DFT results

Compound, Symmetry, System, Theory, Remark, Result, experiment
AuCu2In4 intermetallic, #12, "(100) surface, t_film = 3.6 Å", HSE06 hybrid DFT, -, calculated bandgap 0.00 eV, -
BaSrCaFeO6, #216, -, BEEF-vdW, -, electronic DOS in a window of about ±0.4 eV centered on the Fermi energy 0.435 states/eV per atom; spin polarization ratio near the Fermi energy -64.06 %; highest spin magnetic moment among all atomic sites 2.273 μ_B, -
LuYO4 (lutetium yttrium oxide), #8, -, r2SCAN meta-GGA, -, V/N 12.5 Å^3/atom, -
Ti3CrCuTe8 (titanium chromium copper telluride), #160, -, SevenNet-l3i5 (machine-learned potential), -, V/N 26.9 Å^3/atom, -
BaPd2P4 (barium palladium phosphide), #139, -, r2SCAN+rVV10, -, electronic DOS in a window of about ±0.2 eV centered on the Fermi energy 0.271 states/eV per atom, -
low cordierite Mg2Al4Si5O18, -, -, evGW0@r2SCAN, -, calculated max. energy gap near E_F 8.260 eV; calculated energy gap between occupied and unoccupied states 8.260 eV, -
Cr2GaC MAX phase, P63/mmc, -, r2SCAN meta-GGA, -, a-axis length 2.846 angstrom; length of lattice vector c 12.41 angstrom, "a = 2.88, c = 12.61 Å (MAX phase)"
HfSn2S6 (hafnium tin sulfide), #162, "sheet, 2 monolayers", HISS, -, ionisation energy 7.88 eV, -
TaRh2Al intermetallic, #139, "(100) surface, t_film = 4.0 Å", mBEEF, -, electronic DOS in a window of about ±0.2 eV centered on the Fermi energy 1.152 states/eV per atom, -
HfZr2Ti3N6 (hafnium zirconium titanium nitride), #10, "C incorporated on the N sublattice (next to 4 Ti and 2 Zr), sublattice concentration 1/12", r2SCAN meta-GGA, -, electronic DOS in a window of about ±0.4 eV centered on the Fermi energy 0.390 states/eV per atom, -
LaSF, #187, -, RS-DDH, -, calculated max. energy gap near E_F 2.925 eV; calculated energy gap between occupied and unoccupied states 2.925 eV, "LaSF (tetragonal, PbFCl type, P4/nmm): optical gap 3.0 eV (diffuse reflectance)"
LaOAt, #129, "sheet, layer count 1", LAK, doubtful: it includes the strain energy of another functional's geometry, heat of formation -3.08 eV/atom, -
CaPb intermetallic, #123, -, PET-OMAD-S (machine-learned potential), -, heat of formation -0.57 eV/atom, "formation enthalpy -119.7 kJ/mol, or -0.6203 eV/atom"
GaSF, R3m, "sheet, 1 layer", r2SCAN meta-GGA, doubtful, conduction band minimum below the vacuum level 3.25 eV, -
YSc2Pd4In intermetallic, #166, "(10-10) surface, t_film = 5.4 Å", MS-PBEl, doubtful: it includes the strain energy of another functional's geometry, surface energy per unit area 1.25 J m-2, -
Ga3Al2N4P, #8, "neutral Al-on-Ga antisite (site 1 of 3), 30-atom supercell, elemental reference states", DFT-LDA, doubtful: it includes the strain energy of another functional's geometry, defect formation enthalpy ΔH_f -1.46 eV, -